Computed values

crystal & space group & functional & remark & ΔH_mix relative to Cs₂IrClBr₅ (I4mm) and Rb₂IrClBr₅ (I4mm) [meV per atom] \\
\hline
Cs₃RbIr₂Cl₂Br₁₀ & Pmm2 & LDA & doubtful: it includes the strain energy of another functional's geometry & 3.104 \\